Simulation summary

* GeSb2Te4, sheet: optB88-vdW (remark: doubtful) electron affinity χ 5.1 eV
* Hf3SSe3Te2, free-standing 2D crystal: DFT-r2SCAN electron affinity χ 4.7 eV
* Sc4S3Se3, sheet: DFT-PBE electron affinity χ 4.9 eV
* cadmium oxide (CdO), free-standing 2D crystal, constrained to the SnO lattice: DFT-PBE electron affinity χ 4.9 eV
* Pt3TeS2Se3, free-standing 2D crystal, in-plane strain: -2%, biaxial: PBE0@PBE electron affinity χ 3.8 eV
* WMoS4 (tungsten molybdenum sulfide), free-standing 2D crystal, in-plane strain: +2.25%, biaxial: HSEsol electron affinity χ 4.3 eV
* zirconium molybdate (ZrMo2O8), free-standing 2D crystal: revPBE electron affinity χ 5.5 eV
* ScGe2SbS5, sheet, +1.5% biaxial strain in its plane: SCAN (remark: doubtful) electron affinity χ 5.8 eV
* CuBr, sheet, on the lattice of CuI: PBEsol+D3 electron affinity χ 3.2 eV
* Cu2WS2Se2, sheet, +0.8% biaxial strain in its plane: HSEsol (remark: doubtful) electron affinity χ 4.1 eV
* AlOCl, sheet: WC electron affinity χ 1.8 eV
* germanium monosulfide (GeS), free-standing 2D crystal: WC electron affinity χ 3.5 eV